{"formula": "WRh2Al3", "sg": "P4/mmm", "xc": "DFT (LDA)", "density of states N(E) averaged over approximately EF ± 0.2 eV [states/eV per atom]": 0.650}